DFT results

Crystal  Symmetry  Functional  Remark  Energy of mixing from HfSnSi2O8 and HfZrSi2O8 in the I-4m2 structure [meV/atom]
Hf2ZrSnSi4O16  P-4m2  DFT (r2SCAN)  doubtful: it includes the strain energy of another functional's geometry  0.200